* Na4UMo4O16 (I4_1/a, no. 88): r2SCAN+U oxygen 2p occupation number per atom 4.8, oxygen 2p band centre (filled states only, valence band top at zero) -3.67 eV